DFT results

PET-OMAD-S (machine-learned potential) run on Sc3InAl2N6 [P3m1], at 6 GPa (remark: without LO-TO splitting) finished: ω_max(Γ) = 709 cm⁻¹
DFT (PBEsol) run on ordered Al0.25Ga0.75P [#215], biaxially strained by -1.2% in the (001) plane (remark: without LO-TO splitting) finished: ω_max(Γ) = 440 cm⁻¹
DFT (PBE) run on Ga4PN3 [#215], at 15 gigapascals (remark: without LO-TO splitting) finished: ω_max(Γ) = 605 cm⁻¹
DFT (PBEsol) run on TiNbAlC [#187], +3% strain along the [0001] axis, no transverse cell relaxation (remark: without LO-TO splitting) finished: ω_max(Γ) = 649 cm⁻¹